Q: What does r²SCAN give for Zn5CdS4Te2 (space group #156) (remark: without LO-TO splitting)?
A: The highest Γ-point phonon frequency is 331 cm^-1.

Q: What does MACE-MPA-0 (machine-learned potential) give for ordered W0.25Mo0.75N (space group #25)?
A: The E_f is -0.36 eV/atom.

Task: estimate the LDA result for AlCuCa (space group #129).
Answer: N(E) within ~0.2 eV of EF 0.515 states/eV per atom

Task: estimate the r²SCAN result for sodium gallium hydride (space group #63).
Answer: E_f -0.16 eV/atom

Task: estimate the r²SCAN+SOC result for AgLaCdCa (space group #99).
Answer: average volume per atom 27.7 Å3/atom

Task: estimate the TASK result for AlBa3N3 (space group #176).
Answer: computed electronic band gap 1.90 eV

Task: estimate the HSE result for rock salt lead selenide (strained +5.4% in shear between [001] and [110]) (remark: without LO-TO splitting).
Answer: highest Γ-point phonon frequency 44 cm^-1
Experimentally, unstrained PbSe (NaCl type, Fm-3m) has a zone-centre TO phonon of 44 cm⁻¹ (77 K).

Task: estimate the rVV10 result for hydrogen (space group #205) (under an applied pressure of 1 GPa) (remark: doubtful: two programs disagree under rVV10).
Answer: lowest zone-centre optic mode frequency (negative when imaginary) 95.03 cm^-1